Simulation summary

In2Al2N3As (No. 8), -2.4% strain applied along the [010] axis by PET-OMAD-S (machine-learned potential) → strain-induced change in total energy 2.927 meV per atom, uniaxial normal stress (compression negative) -2.604 GPa
tetragonal ZrO2, -2.4% strain applied along the [001] axis by DFT-PBEsol → strain-induced change in total energy 6.809 meV per atom, uniaxial normal stress (compression negative) -8.086 GPa
GaAl4P3As2 (No. 44), +3% (001) biaxial strain by GFN1-xTB (tight binding) → strain-induced change in total energy 10.80 meV per atom, mean in-plane stress σ_∥ (positive = tensile) 2.548 GPa
SrNbO3 (P4/mbm), +0.8% uniaxial strain along [001] by PET-OMat-S (machine-learned potential) → strain-induced change in total energy 0.639 meV per atom, uniaxial normal stress (compression negative) 1.930 GPa
CuInW2O8 (No. 15), -2.4% (100) biaxial strain by PET-OMAD-S (machine-learned potential) → strain-induced change in total energy 8.271 meV per atom, mean in-plane stress σ_∥ (positive = tensile) -4.931 GPa
wurtzite CdS, +2% strain applied along the [11-20] axis by DFT-PBEsol → strain-induced change in total energy 1.371 meV per atom, uniaxial normal stress (compression negative) 0.971 GPa
Mo4S5SeTe2 (No. 156), -1.5% (0001) biaxial strain by rev-vdW-DF2 → strain-induced change in total energy 6.903 meV per atom, mean in-plane stress σ_∥ (positive = tensile) -3.655 GPa
GeBi4Te7 (No. 164), -1% strain applied along the [0001] axis by rev-vdW-DF2 → strain-induced change in total energy 0.407 meV per atom, uniaxial normal stress (compression negative) -0.295 GPa
HfTi2NbSi4 (No. 47), under biaxial strain of +2.4% in the (001) plane, other dimensions fixed by MACE-MPA-0 (machine-learned potential) → strain-induced change in total energy 12.91 meV per atom, mean in-plane stress σ_∥ (positive = tensile) 5.332 GPa
ordered In0.5Al0.5N (No. 156), -2% (0001) biaxial strain by PBE+D3(BJ) → strain-induced change in total energy 10.56 meV per atom, mean in-plane stress σ_∥ (positive = tensile) -6.711 GPa
PbSnSTe (No. 25), +3% (001) biaxial strain by DFT-PBE → strain-induced change in total energy 12.55 meV per atom, mean in-plane stress σ_∥ (positive = tensile) 2.030 GPa
InTe (No. 140), +3% (001) biaxial strain by DFT (LDA) → strain-induced change in total energy 7.830 meV per atom, mean in-plane stress σ_∥ (positive = tensile) 1.386 GPa
ordered W0.5Mo0.5Te2 (No. 164), +2% (0001) biaxial strain by rev-vdW-DF2 → strain-induced change in total energy 9.100 meV per atom, mean in-plane stress σ_∥ (positive = tensile) 2.840 GPa
rock-salt TiN (No. 225), +2% strain along [001], no Poisson relaxation by GFN1-xTB (tight binding) → strain-induced change in total energy 5.024 meV per atom, uniaxial normal stress (compression negative) 6.788 GPa
ordered Sn0.5Ge0.5Se, 2D sheet, +2% uniaxial strain along the shortest lattice vector by DFT (LDA) → strain-induced change in total energy 1.804 meV per atom, uniaxial stress as force per unit width (positive for tension) 0.689 N/m
Y2SiGeO7 (No. 8), -3% strain applied along the [010] axis by MACE-MPA-0 (machine-learned potential) → strain-induced change in total energy 3.350 meV per atom, uniaxial normal stress (compression negative) -2.535 GPa
SnSSe (No. 9), +1.6% strain applied along the [010] axis by DFT-r2SCAN → strain-induced change in total energy 0.145 meV per atom, uniaxial normal stress (compression negative) 0.134 GPa
AgAuS (No. 70), +2.4% (001) biaxial strain by DFT-PBEsol → strain-induced change in total energy 2.594 meV per atom, mean in-plane stress σ_∥ (positive = tensile) 1.008 GPa
gamma-GaSe, -2% (0001) biaxial strain by PBE+D3(BJ) → strain-induced change in total energy 7.569 meV per atom, mean in-plane stress σ_∥ (positive = tensile) -2.409 GPa
MoSi2-type Au2Al (I4/mmm), -1% uniaxial strain along [001] by EAM (force field) → strain-induced change in total energy 0.212 meV per atom, uniaxial normal stress (compression negative) -0.423 GPa
beta-CsPbI3, -4.5% (001) biaxial strain by PET-MAD-S 1.6 (machine-learned potential) → strain-induced change in total energy 23.94 meV per atom, mean in-plane stress σ_∥ (positive = tensile) -2.012 GPa
sodalite-type Cd4Al6O12S, -3% strain along [111], no Poisson relaxation by PET-OMat-S+D3(BJ) (machine-learned potential) → strain-induced change in total energy 6.508 meV per atom, uniaxial normal stress (compression negative) -4.561 GPa
stannite Cu2HgGeS4 (I-42m), +1.5% uniaxial strain along [110] by DFT-r2SCAN → strain-induced change in total energy 1.186 meV per atom, uniaxial normal stress (compression negative) 1.289 GPa
CdHgSe2 (P3m1), -1% biaxial strain in the (0001) plane by Stillinger-Weber (force field) → strain-induced change in total energy 1.822 meV per atom, mean in-plane stress σ_∥ (positive = tensile) -0.980 GPa